DFT results

| Compound | System | Theory | Remark | Infrared intensity lost (per cell, as that of one line of the same height) [km/mol] |
|---|---|---|---|---|
| (101) surface of α-cristobalite SiO2 with 4.9 Q³ silanols/nm² | loss peak (mostly the O-H stretch of weakly hydrogen-bonded OH bonded to Si; the lower in wavenumber of 2 such) in the infrared difference spectrum (after less before, reacting groups only, field normal to the surface, 20 cm-1 line width) of the step O-HfBr3* + NH3 → O-HfBr2(NH2)* + HBr (earlier: HfBr4 binds at O-H and loses Br as HBr), 1.6 nm² surface cell | r2SCAN+rVV10 | not checked against measurements; the product may have lower forms | 120 |